Simulation summary

GaSi2Y2 in Immm, (100) surface, 8.0 Å film by r2SCAN+D3(BJ) => work function φ 3.56 eV
In2Ni3PdZr2 in P-4m2, point defect Zr_In (q = 0), 32-atom cell by GAM => electronic DOS in a window of about ±0.4 eV centered on the Fermi energy 0.710 states/eV per atom